r2SCAN+rVV10 predicts that CdBa$_2$Cl$_6$ in P-62m, No. 189 has a lowest optical vibration at Γ of 60 cm⁻¹, a highest vibration at Γ, with the longitudinal shift of 261 cm⁻¹ and a mean frequency of the polar vibrations of 85 cm⁻¹.
r2SCAN+D4 predicts that ThNF (thorium nitride fluoride) in P-3m1, No. 164 has a lowest optical vibration at Γ of 30 cm⁻¹, a highest vibration at Γ, with the longitudinal shift of 641 cm⁻¹ and a least principal static permittivity of 10.91.
r2SCAN+rVV10 predicts that AuNa$_3$Se$_2$ in R-3c, No. 167 has a lowest optical vibration at Γ of 50 cm⁻¹ and a highest vibration at Γ, with the longitudinal shift of 262 cm⁻¹.
r2SCAN+rVV10 predicts that PtBaP in P-6m2, No. 187 has a lowest optical vibration at Γ of 90 cm⁻¹ and a highest vibration at Γ, without the longitudinal shift of 283 cm⁻¹.
r2SCAN+rVV10 predicts that Bi$_2$CsClF$_6$ in Pnnm, No. 58 has a lowest optical vibration at Γ of 19 cm⁻¹, a highest vibration at Γ, with the longitudinal shift of 485 cm⁻¹ and a mean frequency of the polar vibrations of 99 cm⁻¹.
r2SCAN+rVV10 gives KBO$_2$ (potassium metaborate) in R-3c, No. 167 a lowest optical vibration at Γ of 56 cm⁻¹ and a highest vibration at Γ, with the longitudinal shift of 1550 cm⁻¹.
r2SCAN+rVV10 gives RbAlF$_4$ (rubidium tetrafluoroaluminate) in P4/mmm, No. 123 a lowest optical vibration at Γ of 86 cm⁻¹ and a highest vibration at Γ, with the longitudinal shift of 779 cm⁻¹.
r2SCAN+rVV10 predicts that CdI2-type GeI2 in P-3m1 has a lowest optical vibration at Γ of 60 cm⁻¹, a highest vibration at Γ, with the longitudinal shift of 188 cm⁻¹ and a least principal static permittivity of 6.10.
r2SCAN+rVV10 gives KSbTe2 in C2/c a lowest optical vibration at Γ of 27 cm⁻¹ and a highest vibration at Γ, with the longitudinal shift of 178 cm⁻¹.
r2SCAN+rVV10 gives PtZr$_3$ in Pm-3n, No. 223 a lowest optical vibration at Γ of 95 cm⁻¹ and a highest vibration at Γ, without the longitudinal shift of 238 cm⁻¹.
r2SCAN+rVV10 gives MgHfF6 in R-3 a lowest optical vibration at Γ of 114 cm⁻¹ and a highest vibration at Γ, with the longitudinal shift of 646 cm⁻¹.
r2SCAN+rVV10 predicts that wurtz-stannite CdCu$_2$SiS$_4$ has a lowest optical vibration at Γ of 50 cm⁻¹ and a highest vibration at Γ, with the longitudinal shift of 543 cm⁻¹.
r2SCAN+rVV10 gives Ag4CuI4Br in I-4 a lowest optical vibration at Γ of 20 cm⁻¹ and a highest vibration at Γ, with the longitudinal shift of 148 cm⁻¹.
r2SCAN+rVV10 gives K3NaV2O7 in C2/m a lowest optical vibration at Γ of -64 cm⁻¹ and a highest vibration at Γ, with the longitudinal shift of 965 cm⁻¹.
r2SCAN+D4 gives LaO$_4$I in Cc, No. 9 a lowest optical vibration at Γ of 38 cm⁻¹, a highest vibration at Γ, with the longitudinal shift of 812 cm⁻¹ and a least principal static permittivity of 15.11.
r2SCAN+rVV10 predicts that Y$_2$CI$_2$ in P-3m1, No. 164 has a lowest optical vibration at Γ of 59 cm⁻¹, a highest vibration at Γ, with the longitudinal shift of 510 cm⁻¹ and a mean frequency of the polar vibrations of 119 cm⁻¹.
r2SCAN+D4 gives β-silver iodate a lowest optical vibration at Γ of 22 cm⁻¹, a highest vibration at Γ, with the longitudinal shift of 777 cm⁻¹ and a least principal static permittivity of 10.15.
r2SCAN+rVV10 gives KSn$_4$P$_3$O$_{12}$ in F-43c, No. 219 a lowest optical vibration at Γ of -7 cm⁻¹ and a highest vibration at Γ, with the longitudinal shift of 1105 cm⁻¹.
r2SCAN+rVV10 predicts that K$_2$MoO$_2$S$_2$ (potassium dithiomolybdate) in C2/c, No. 15 has a lowest optical vibration at Γ of 42 cm⁻¹ and a highest vibration at Γ, with the longitudinal shift of 910 cm⁻¹.
r2SCAN+rVV10 predicts that NbRbOCl$_4$ in C2, No. 5 has a lowest optical vibration at Γ of 49 cm⁻¹, a highest vibration at Γ, with the longitudinal shift of 853 cm⁻¹ and a mean frequency of the polar vibrations of 144 cm⁻¹.
r2SCAN+rVV10 gives Y$_3$NaSiS$_7$ in P6$_3$, No. 173 a lowest optical vibration at Γ of 62 cm⁻¹, a highest vibration at Γ, with the longitudinal shift of 572 cm⁻¹ and a mean frequency of the polar vibrations of 149 cm⁻¹.
r2SCAN+D4 predicts that Ga3AsO6 in Pm has a lowest optical vibration at Γ of 64 cm⁻¹, a highest vibration at Γ, with the longitudinal shift of 968 cm⁻¹ and a least principal static permittivity of 10.48.
r2SCAN+rVV10 predicts that Pb2Ru(CN)6 in P-3 has a lowest optical vibration at Γ of 64 cm⁻¹ and a highest vibration at Γ, with the longitudinal shift of 2179 cm⁻¹.
r2SCAN+rVV10 predicts that Rb2PdI6 in No. 139 has a lowest optical vibration at Γ of 24 cm⁻¹ and a highest vibration at Γ, with the longitudinal shift of 211 cm⁻¹.
r2SCAN+rVV10 gives KMgPO4 in Pna21 a lowest optical vibration at Γ of -43 cm⁻¹ and a highest vibration at Γ, with the longitudinal shift of 1183 cm⁻¹.
r2SCAN+rVV10 predicts that Na3AlF6 in Fm-3m has a lowest optical vibration at Γ of -135 cm⁻¹ and a highest vibration at Γ, with the longitudinal shift of 724 cm⁻¹.
r2SCAN+rVV10 gives Ga2PbSiS6 in P1 a lowest optical vibration at Γ of 52 cm⁻¹, a highest vibration at Γ, with the longitudinal shift of 581 cm⁻¹ and a mean frequency of the polar vibrations of 66 cm⁻¹.
r2SCAN+rVV10 gives CdCl in Immm a lowest optical vibration at Γ of 25 cm⁻¹ and a highest vibration at Γ, with the longitudinal shift of 232 cm⁻¹.
r2SCAN+rVV10 predicts that α-V2O5 in Pmmn has a lowest optical vibration at Γ of 64 cm⁻¹, a highest vibration at Γ, with the longitudinal shift of 1104 cm⁻¹ and a mean frequency of the polar vibrations of 263 cm⁻¹.
r2SCAN+D4 gives CuC$_4$N$_3$ in P1, No. 1 a lowest optical vibration at Γ of 43 cm⁻¹ and a highest vibration at Γ, with the longitudinal shift of 2280 cm⁻¹.
r2SCAN+D4 gives Hf(CN$_2$)$_2$ (hafnium carbodiimide) in C2/m, No. 12 a lowest optical vibration at Γ of 146 cm⁻¹ and a highest vibration at Γ, with the longitudinal shift of 2293 cm⁻¹.
r2SCAN+rVV10 predicts that Na7TaAs4 in P-43m has a lowest optical vibration at Γ of 47 cm⁻¹ and a top vibration frequency of 270 cm⁻¹.